Calculated properties

monoclinic HfO2 (P2_1/c, #14), substitutional Ba impurity at the Hf site next to a Cu interstitial, q = 0, S = 1/2, approximately C1 symmetry by PBEsol on HSE06 geometries => integrated spin density summed over all Ba sites 0.00 electrons, integrated spin density summed over all Cu sites 0.50 electrons, integrated spin density summed over all Hf sites 0.00 electrons, integrated spin density summed over all O sites 0.50 electrons